First-principles data

[r²SCAN] CsPrS2 (space group R-3m): electron DOS mass = 1.27 m_0, m*_DOS,h = 2.16 m_0, smallest vertical gap to the next band up among states near the conduction band edge = 2.24 eV, lightest principal electron mass = 0.49 m_0, maximum directional electron effective mass = 0.64 m_0, splitting between the spin-up and spin-down conduction band minima = 0.00 eV
[a calculation of effective masses (r2SCAN on HSE06's structure, without spin-orbit coupling)] MgAl2GeN4 (space group I-42m): electron DOS mass = 0.39 m_0, m*_DOS,h = 6.51 m_0, mean hole effective mass mh* = 2.03 m_0, smallest vertical gap to the next band up among states near the conduction band edge = 0.07 eV, lightest principal electron mass = 0.30 m_0, maximum directional electron effective mass = 0.59 m_0
[r²SCAN] ordered Cd0.75Zn0.25Se (space group P-43m): electron DOS mass = 0.11 m_0, m*_DOS,h = 2.34 m_0, smallest vertical gap to the next band up among states near the conduction band edge = 2.24 eV, lightest principal electron mass = 0.11 m_0, maximum directional electron effective mass = 0.11 m_0, splitting between the spin-up and spin-down conduction band minima = 0.00 eV
[r2SCAN, at 300 K] Sr16Ge16O47S (space group I4/mmm): electron DOS mass = 0.17 m_0, m*_DOS,h = 3.39 m_0